PBE predicts that AuSbTe₂ in No. 160 ((11-20) plane strained biaxially by -1.5%) has a density of states within about 0.2 eV of the Fermi level of 0.595 states/eV per atom and a mean in-plane stress, positive in tension of -1.129 GPa.